With r2SCAN+rVV10, we obtain for a 4-atom Ag cluster on monolayer MoSe2 (lowest flat-lying form) a r_min(Ag-Ag) within the cluster of 2.63 Å, a closest contact with a surface Se atom of 2.70 Å, a Q_Bader of the cluster of 0.28 e, a cluster-projected net spin moment, Hirshfeld scheme of 0.0 μ_B and a cluster–substrate binding energy excluding the relaxation of the detached cluster (positive = bound) of 1.64 eV.
Calculations on an adsorbed Ag 2-mer on O-modified Mo(110) (2×1 adlayer, θ = 1/2, threefold-coordinated sites) (most stable of the structures adsorbed flat) with r2SCAN+rVV10 yield a r_min(Ag-Ag) within the cluster of 2.78 Å, a closest contact with a surface Mo atom of 2.80 Å, a Q_Bader of the cluster of -0.03 e, a cluster-projected net spin moment, Hirshfeld scheme of 0.0 μ_B and a cluster–substrate binding energy excluding the relaxation of the detached cluster (positive = bound) of 3.44 eV.